Calculations on the (11-20) surface plane of BaSr2Mg2In2 (space group R-3m) (film thickness 7.8 Å) with DFT-HSE06 yield a work function of 3.0 eV.
Calculations on chalcopyrite BeSiAs2 (space group I-42d) with GAM yield an elastic constant C44 of 70.70 GPa, a Poisson's ratio (Hill average) of 0.174, a longitudinal speed of sound in a polycrystal of 6.164 km/s, a transverse speed of sound in a polycrystal of 3.873 km/s and an elastic Debye temperature of 471.0 K.
With r2SCAN+D3(BJ), we obtain for boron on the silicon site (BSi) in silicon ditelluride (SiTe2) (space group C2/c) (1 of 12 replaced) a lattice constant a of 11.35 Å, a lattice constant b of 6.791 Å, a lattice constant c of 6.411 Å, a mean distance from the doped site to its 4 nearest neighbours of 2.291 Å and a change in volume per atom of -2.265 %.
With DFT-r2SCAN, we obtain for the (101) surface plane of Nb5WMn4 (space group P4/mmm) (film thickness 6.0 Å) (remark: doubtful: the cells may be in different spin or electronic states, so their differences needn't come from the stated change) a density of states within about 0.2 eV of the Fermi level of 0.894 states/eV per atom.
Calculations on a nanosheet of Pt3PdSe8 (space group R-3m) (2 ML) with optB86b-vdW yield a calculated band gap of 0.3 eV.
With DFT-HSE06, we obtain for zinc on the platinum site (ZnPt) (next to 3 Ga, 4 Pt and 4 Y) in Y2Pt4InGa (space group P-3m1) (with 25% zinc) a density of states within about 0.4 eV of the Fermi level of 0.355 states/eV per atom.
Calculations on the (11-20) surface of MoPd3 (space group R-3m) (11.0 Å film) with DFT-r2SCAN yield a density of states within about 0.2 eV of the Fermi level of 0.923 states/eV per atom.
With BEEF-vdW, we obtain for the (110) surface plane of IrNiCuAl (space group F-43m) (film thickness 6.2 Å) a density of states within about 0.2 eV of the Fermi level of 0.920 states/eV per atom.
Calculations on Sr14CaMg (space group P4/mmm) with DFT-r2SCAN yield a density of states within about 0.4 eV of the Fermi level of 1.194 states/eV per atom.
Calculations on D0c Pt3Al with DFT (LDA) yield a density of states within about 0.4 eV of the Fermi level of 0.510 states/eV per atom.
Calculations on arsenic on the selenium site (AsSe) (site 1 of 2) in a sheet of In2SSe2 (1 of 8 replaced) with DFT-HSE06 yield a calculated widest gap near the Fermi level of 1.275 eV, a calculated gap between filled and empty levels of 1.275 eV, a net spin moment of the cell of 1 μB and a largest spin moment on one atom of 0.515 μB.
With PET-OMat-S (machine-learned potential), we obtain for MgCd2Ga (space group Cmcm) a highest zone-centre vibration of the computed cell of 178.0 cm⁻¹.